{"formula": "CMn3Nb3", "sg": "Fd-3m", "xc": "a learned potential, on a structure that the potential relaxed and DFT didn't", "volume after relaxation with a machine-learning interatomic potential instead of DFT [Å3/atom]": 13.52, "energy of formation ΔE_f from a machine-learned interatomic potential at the geometry optimized with that potential rather than DFT [eV atom⁻¹]": -0.303, "MLIP energy above competing phases (MLIP-relaxed structure, no DFT relaxation) [meV per atom]": 6}
{"formula": "AlNbRe2", "sg": "Fm-3m", "xc": "r2SCAN", "magnetization M [μ_B/atom]": 0.00}
{"formula": "CaIn4Ni", "sg": "Cmcm", "xc": "r2SCAN", "enthalpy of formation [eV atom⁻¹]": -0.38}
{"formula": "MgCrO2", "sg": "P2/c", "xc": "r2SCAN+U", "highest magnetic moment on any atom [Bohr magnetons]": 2.98, "magnetic polarization J [T]": 0.00, "ferromagnetic stabilization energy relative to the lowest competing magnetic order [meV per magnetic atom]": -164}
{"formula": "Ba2CoO6Pt", "sg": "C2", "xc": "r2SCAN+U", "enthalpy of formation [eV atom⁻¹]": -1.88}
{"formula": "GdLaNi2", "sg": "Amm2", "xc": "r2SCAN", "G-modulus [GPa]": 18, "elastic modulus (E) [GPa]": 49}
{"formula": "Ge3NiY", "sg": "Cmmm", "xc": "r2SCAN", "enthalpy of formation [eV atom⁻¹]": -0.61}
{"formula": "AgO4PRb", "sg": "P2/c", "xc": "r2SCAN", "magnetization M [μ_B/atom]": 0.00}
{"formula": "GaGe2RhRu", "sg": "P-4c2", "xc": "r2SCAN", "theoretical density [g/cm³]": 9.11, "energy relative to competing phases [meV per atom]": 30, "E_coh per atom [eV atom⁻¹]": 4.89}
{"formula": "Ba2IrNiO6", "sg": "P6_3mc", "xc": "r2SCAN+U", "highest magnetic moment on any atom [Bohr magnetons]": 1.66, "magnetic polarization J [T]": 0.00, "ferromagnetic stabilization energy relative to the lowest competing magnetic order [meV per magnetic atom]": -25}
{"formula": "ZrPdSn", "sg": "F-43m", "xc": "PBEsol", "theoretical density [g/cm³]": 8.37, "measured": "density = 8.32 g/cm³ (AgAsMg type, powder, X-ray density)"}
{"formula": "Co9Cu2O11", "sg": "I-4m2", "xc": "r2SCAN+U", "remark": "the magnetic order is undecided", "highest magnetic moment on any atom [Bohr magnetons]": 2.49, "magnetic polarization J [T]": 0.09, "absolute value of the spin polarization at E_F [%]": 100, "ferromagnetic stabilization energy relative to the lowest competing magnetic order [meV per magnetic atom]": -56}
{"formula": "TiOSe", "sg": "R-3m", "xc": "HSE06", "calculated E_gap [eV]": 0.80}
{"formula": "Cs2NiSb2", "sg": "Cmcm", "xc": "r2SCAN", "clamped-ion permittivity ε_∞ computed with the r2SCAN functional": 8.31}
{"formula": "AsPtSc", "sg": "F-43m", "case": "nonmagnetic calculation", "xc": "r2SCAN", "theoretical density [g/cm³]": 9.08, "E_coh per atom [eV atom⁻¹]": 5.45, "DOS(E_F) [per eV per atom]": 0.00}
{"formula": "CoFO3Sr2", "sg": "P4/nmm", "xc": "r2SCAN", "volume per atom [Å3/atom]": 13.7}